Calculated properties

Formula	Space group	Method	Result
BiGa2Ge4SbTe12	#1	HSE06	theoretical E_gap 0.87 eV
La2AcTaNb2O12	Cc	r2SCAN	formation energy -3.44 eV per atom